Calculated properties

benzotriazole adsorbed on bare Ir(111), coverage 0.98 per nm², intact; r²SCAN+rVV10; shortest bond length between an C atom of the adsorbate and an Ir atom of the surface 2.14 Å; shortest bond length between an N atom of the adsorbate and an Ir atom of the surface 2.15 Å; maximum change in C–C bond length upon adsorption 0.105 Å; maximum change in N–N bond length upon adsorption 0.085 Å; maximum adsorption-induced C–N bond length change 0.028 Å